Simulation summary

Q: What does r²SCAN give for a Zn atom (bonded to 4 O; 3.01 Å from the defect) at interstitial H (charge -1; as a hydroxyl; nearest metals Zn at 2.4 Å, Zn at 2.4 Å, Zn at 2.6 Å, Zn at 2.8 Å and In at 2.9 Å) in In-Zn-O in the amorphous phase (In:Zn at. ratio 1:5) (remark: not checked against measurements; a learned potential made the glass; it may ionize in a larger cell; metals trap two of the electrons, and in HSE06 such forms are almost never as stable as charge +1; without the cell's charged background, about 0.2 eV higher per unit of positive charge; with the core hole its sign may differ)?
A: The initial-state Zn 1s binding-energy shift (relative to its element's mean in the defect-free film) is 0.02 eV and the initial-state Zn 1s binding-energy shift (relative to the same atom without the defect) is 0.00 eV.

Task: estimate the r²SCAN result for a Zn atom (bonded to 4 O; 3.62 Å from the defect) at an O vacancy holding one H (charge -1; as H on metal; the missing O was bonded to 3 In and 2 Zn; nearest metals In at 1.8 Å, Zn at 2.1 Å, In at 2.3 Å, In at 2.8 Å and Zn at 2.9 Å) in In-Zn-O in the amorphous phase (In:Zn at. ratio 1:2) (remark: not checked against measurements; a learned potential made the glass; it may ionize in a larger cell; metals trap two of the electrons, and in HSE06 such forms are almost never as stable as charge +1; without the cell's charged background, about 0.2 eV higher per unit of positive charge; with the core hole its sign may differ).
Answer: initial-state Zn 1s binding-energy shift (relative to its element's mean in the defect-free film) 0.40 eV and initial-state Zn 1s binding-energy shift (relative to the same atom without the defect) 0.34 eV

Q: What does r²SCAN give for a Zn atom (bonded to 4 O; 2.77 Å from the defect) at an O vacancy holding one H (charge -1; as H on metal; the missing O was bonded to 1 Ga and 3 Zn; nearest metals Zn at 1.7 Å, Ga at 1.9 Å, Zn at 1.9 Å, Zn at 2.0 Å and Zn at 3.5 Å) in Ga-Zn-O in the amorphous phase (Ga:Zn at. ratio 1:2) (remark: not checked against measurements; a learned potential made the glass; it may ionize in a larger cell; metals trap two of the electrons, and in HSE06 such forms are almost never as stable as charge +1; without the cell's charged background, about 0.2 eV higher per unit of positive charge; with the core hole its sign may differ)?
A: The initial-state Zn 1s binding-energy shift (relative to its element's mean in the defect-free film) is -0.53 eV and the initial-state Zn 1s binding-energy shift (relative to the same atom without the defect) is 0.01 eV.

Task: estimate the r²SCAN result for a Zn atom (bonded to 4 O; 3.88 Å from the defect) at interstitial H (charge -1; as a hydroxyl; nearest metals Zn at 2.3 Å, Zn at 2.7 Å, Zn at 2.7 Å, Ga at 2.8 Å and In at 2.8 Å) in amorphous In-Ga-Zn oxide (In:Ga:Zn = 1:1:4) (remark: not checked against measurements; a learned potential made the glass; metals trap two of the electrons, and in HSE06 such forms are almost never as stable as charge +1; includes a lasting rearrangement of the glass; without the cell's charged background, about 0.2 eV higher per unit of positive charge; with the core hole its sign may differ).
Answer: initial-state Zn 1s binding-energy shift (relative to its element's mean in the defect-free film) 0.18 eV and initial-state Zn 1s binding-energy shift (relative to the same atom without the defect) 0.23 eV

Q: What does r²SCAN give for a Zn atom (bonded to 4 O; 3.78 Å from the defect) (the higher in shift of 2 such) at an O vacancy (charge +2; the missing O was bonded to 1 Ga and 2 Zn; nearest metals Zn at 2.0 Å, Zn at 2.7 Å, Ga at 2.7 Å, Zn at 2.8 Å and Zn at 3.0 Å) in Ga-Zn-O in the amorphous phase (Ga:Zn at. ratio 1:5) (remark: not checked against measurements; a learned potential made the glass; includes a lasting rearrangement of the glass; without the cell's charged background, about 0.2 eV higher per unit of positive charge; with the core hole its sign may differ)?
A: The initial-state Zn 1s binding-energy shift (relative to its element's mean in the defect-free film) is 0.27 eV and the initial-state Zn 1s binding-energy shift (relative to the same atom without the defect) is -0.14 eV.

Task: estimate the r²SCAN result for a Zn atom (bonded to 4 O; 3.07 Å from the defect) at an O vacancy (charge 0; the missing O was bonded to 2 In and 1 Ga; nearest metals Ga at 1.5 Å, In at 1.7 Å, In at 2.5 Å, Ga at 2.8 Å and Zn at 3.1 Å) in a-InGaZnO (In:Ga:Zn = 2:3:1) (remark: not checked against measurements; a learned potential made the glass; with the core hole its sign may differ).
Answer: initial-state Zn 1s binding-energy shift (relative to its element's mean in the defect-free film) 0.37 eV and initial-state Zn 1s binding-energy shift (relative to the same atom without the defect) 0.23 eV

Q: What does r²SCAN give for a Zn atom (bonded to 4 O and 1 H; to 6 O without the defect; 2.05 Å from the defect) at an O vacancy holding two H (charge 0; as two H on metals; the missing O was bonded to 2 Ga and 1 Zn; nearest metals Ga at 1.7 Å, Zn at 2.6 Å, Ga at 2.6 Å, Ga at 3.1 Å and Ga at 3.1 Å) in a-InGaZnO (In:Ga:Zn = 1:2:1) (remark: not checked against measurements; a learned potential made the glass; includes a lasting rearrangement of the glass; with the core hole its sign may differ)?
A: The initial-state Zn 1s binding-energy shift (relative to its element's mean in the defect-free film) is 0.15 eV and the initial-state Zn 1s binding-energy shift (relative to the same atom without the defect) is 0.14 eV.

Q: What does r²SCAN give for a Zn atom (bonded to 4 O; 3.27 Å from the defect) at an O vacancy (charge 0; the missing O was bonded to 3 In and 1 Zn; nearest metals In at 1.9 Å, Zn at 2.3 Å, In at 2.4 Å, In at 2.5 Å and Zn at 2.8 Å) in amorphous In-Ga-Zn oxide (In:Ga:Zn = 2:1:3) (remark: not checked against measurements; a learned potential made the glass; it may ionize in a larger cell; with the core hole its sign may differ)?
A: The initial-state Zn 1s binding-energy shift (relative to its element's mean in the defect-free film) is 0.12 eV and the initial-state Zn 1s binding-energy shift (relative to the same atom without the defect) is 0.26 eV.

Task: estimate the r²SCAN result for a Zn atom (bonded to 4 O; 3.18 Å from the defect) at interstitial H (charge -1; as a hydroxyl; nearest metals Zn at 2.5 Å, Zn at 2.6 Å, Zn at 2.7 Å, In at 2.9 Å and Zn at 3.2 Å) in In-Zn-O in the amorphous phase (In:Zn at. ratio 1:1) (remark: not checked against measurements; a learned potential made the glass; it may ionize in a larger cell; metals trap two of the electrons, and in HSE06 such forms are almost never as stable as charge +1; without the cell's charged background, about 0.2 eV higher per unit of positive charge; with the core hole its sign may differ).
Answer: initial-state Zn 1s binding-energy shift (relative to its element's mean in the defect-free film) 0.13 eV and initial-state Zn 1s binding-energy shift (relative to the same atom without the defect) 0.05 eV

Q: What does r²SCAN give for a Zn atom (neighbours O at 1.83 and 2.01 Å; H at 1.54 Å; nearest metal Ga at 3.03 Å; 1.54 Å from the defect) at an O vacancy holding one H (charge +1; as H on metal; the missing O was bonded to 1 Ga and 3 Zn; nearest metals Zn at 2.0 Å, Zn at 2.0 Å, Ga at 2.1 Å, Zn at 2.1 Å and Ga at 3.2 Å) in Ga-Zn-O in the amorphous phase (Ga:Zn at. ratio 1:1) (remark: not checked against measurements; a learned potential made the glass; without the cell's charged background, about 0.2 eV higher per unit of positive charge; with the core hole its sign may differ)?
A: The initial-state Zn 1s binding-energy shift (relative to its element's mean in the defect-free film) is 0.99 eV and the initial-state Zn 1s binding-energy shift (relative to the same atom without the defect) is 0.37 eV.

Q: What does r²SCAN give for a Zn atom (bonded to 3 O and 2 H; to 4 O without the defect; 1.73 Å from the defect) at an O vacancy holding two H (charge 0; as two H on metals; the missing O was bonded to 2 Ga and 1 Zn; nearest metals Ga at 1.7 Å, Zn at 1.8 Å, Ga at 2.1 Å, Ga at 3.0 Å and Ga at 3.3 Å) in amorphous Ga-Zn oxide (Ga:Zn = 2:1) (remark: not checked against measurements; a learned potential made the glass; with the core hole its sign may differ)?
A: The initial-state Zn 1s binding-energy shift (relative to its element's mean in the defect-free film) is 0.36 eV and the initial-state Zn 1s binding-energy shift (relative to the same atom without the defect) is 0.43 eV.

Task: estimate the r²SCAN result for a Zn atom (bonded to 4 O; 2.77 Å from the defect) at an O vacancy with one H 2.5 Å away (charge +1; as H on metal; the missing O was bonded to 3 Ga; the metals nearest to the vacant site are Ga at 1.8 Å, Ga at 2.2 Å, Ga at 2.3 Å, Zn at 2.8 Å and Ga at 3.1 Å) in a-InGaZnO (In:Ga:Zn = 1:4:1) (remark: not checked against measurements; a learned potential made the glass; without the cell's charged background, about 0.2 eV higher per unit of positive charge; with the core hole its sign may differ).
Answer: initial-state Zn 1s binding-energy shift (relative to its element's mean in the defect-free film) -0.03 eV and initial-state Zn 1s binding-energy shift (relative to the same atom without the defect) 0.22 eV

Q: What does r²SCAN give for a Zn atom (bonded to 4 O; 2.49 Å from the defect) at interstitial H (charge +1; as a hydroxyl; nearest metals Ga at 2.4 Å, Zn at 2.5 Å, In at 2.6 Å, In at 3.1 Å and Zn at 3.1 Å) in a-InGaZnO₄ (cooling rate 3 K/ps) (remark: not checked against measurements; a learned potential made the glass; without the cell's charged background, about 0.2 eV higher per unit of positive charge; with the core hole its sign may differ)?
A: The initial-state Zn 1s binding-energy shift (relative to its element's mean in the defect-free film) is 0.48 eV and the initial-state Zn 1s binding-energy shift (relative to the same atom without the defect) is 0.22 eV.

Task: estimate the r²SCAN result for a Zn atom (bonded to 3 O and 1 H; to 4 O without the defect; 1.88 Å from the defect) at an O vacancy with one H 3.4 Å away (charge -1; as H on metal; the missing O was bonded to 1 Ga and 3 Zn; the metals nearest to the vacant site are Zn at 1.5 Å, Ga at 1.6 Å, Zn at 2.8 Å, Zn at 3.3 Å and Zn at 3.4 Å) in a-InGaZnO (In:Ga:Zn = 1:1:2) (remark: not checked against measurements; a learned potential made the glass; metals trap two of the electrons, and in HSE06 such forms are almost never as stable as charge +1; without the cell's charged background, about 0.2 eV higher per unit of positive charge; with the core hole its sign may differ).
Answer: initial-state Zn 1s binding-energy shift (relative to its element's mean in the defect-free film) 0.63 eV and initial-state Zn 1s binding-energy shift (relative to the same atom without the defect) 0.78 eV

Q: What does r²SCAN give for a Zn atom (bonded to 4 O; 3.10 Å from the defect) at interstitial H (charge -1; as H on metal; nearest metals Zn at 1.6 Å, In at 1.9 Å, Zn at 2.4 Å, Zn at 3.1 Å and Zn at 3.4 Å) in In-Zn-O in the amorphous phase (In:Zn at. ratio 1:3) (remark: not checked against measurements; a learned potential made the glass; usually not the lowest form at this charge; without the cell's charged background, about 0.2 eV higher per unit of positive charge; with the core hole its sign may differ)?
A: The initial-state Zn 1s binding-energy shift (relative to its element's mean in the defect-free film) is -0.16 eV and the initial-state Zn 1s binding-energy shift (relative to the same atom without the defect) is 0.04 eV.

Q: What does r²SCAN give for a Zn atom (bonded to 5 O; 2.53 Å from the defect) at interstitial H (charge -1; as a hydroxyl; nearest metals Zn at 2.4 Å, Zn at 2.5 Å, In at 2.7 Å, In at 2.8 Å and In at 3.0 Å) in In-Zn-O in the amorphous phase (In:Zn at. ratio 2:1) (remark: not checked against measurements; a learned potential made the glass; metals trap two of the electrons, and in HSE06 such forms are almost never as stable as charge +1; includes a lasting rearrangement of the glass; without the cell's charged background, about 0.2 eV higher per unit of positive charge; with the core hole its sign may differ)?
A: The initial-state Zn 1s binding-energy shift (relative to its element's mean in the defect-free film) is -0.61 eV and the initial-state Zn 1s binding-energy shift (relative to the same atom without the defect) is -0.36 eV.